Q: What does r²SCAN give for Y3Mg3Rh2Zn (P-62m)?
A: The modulus of elasticity in shear is 27.3 GPa, the elastic modulus is 73.1 GPa, the Poisson's ratio (μ) is 0.34, the crystal density is 5.34 g/cm3, the bulk modulus is 75.4 GPa and the elastic anisotropy (universal index) is 0.44.

Q: What does r2SCAN+rVV10 shifted to the HSE06 gap give for C₁₄H₁₅NO₂ (P1̄)?
A: The photon energy hν at the 1 per micron onset of direct absorption is 3.74 eV, the calculated absorption onset energy minus bandgap is 0.06 eV, the photon energy hν at the 10 per micron onset of direct absorption is 3.75 eV, the direct absorption coefficient at 589 nm is 0.00 per μm and the photovoltaic efficiency limit of a 0.5 μm film from direct optical transitions is 0.4 %.

Q: What does r2SCAN+rVV10 shifted to the HSE06 gap give for H14SiC4N2F6 (P-1)?
A: The photon energy hν at the 1 per micron onset of direct absorption is 9.42 eV, the calculated absorption onset energy minus bandgap is 0.19 eV, the photon energy hν at the 10 per micron onset of direct absorption is 9.59 eV, the direct absorption coefficient at 589 nm is 0.00 per μm and the photovoltaic efficiency limit of a 0.5 μm film from direct optical transitions is 0.0 %.

Task: estimate the r²SCAN result for Co2NiIr2 (P-1).
Answer: magnetisation μ0M 1.03 T and Fermi-level spin polarization -21 %

Q: What does r²SCAN give for Ti3Mn8In (Cm)?
A: The electron occupation of the 5p subshell per indium atom is 2.9 and the occupied In 5p band centre relative to EF is -3.17 eV.

Q: What does r2SCAN+rVV10 give for SnBa₂K₄P₄ (Cc)?
A: The electron occupation of the 3p subshell per potassium atom is 6.0, the centroid of the occupied K 3p PDOS (E_VBM = 0) is -14.27 eV, the electron occupation of the 5p subshell per barium atom is 6.0, the centroid of the occupied Ba 5p PDOS (E_VBM = 0) is -12.99 eV, the electron occupation of the 5s subshell per tin atom is 1.3 and the centroid of the occupied Sn 5s PDOS (E_VBM = 0) is -7.57 eV.

Task: estimate the r²SCAN result for SnFeOS (P4/nmm).
Answer: electronic density of states at the Fermi level N(EF) 0.24 per eV per atom

Q: What does r²SCAN give for AgTeO2(NO3) (Pbcn)?
A: The bulk modulus B is 51 GPa.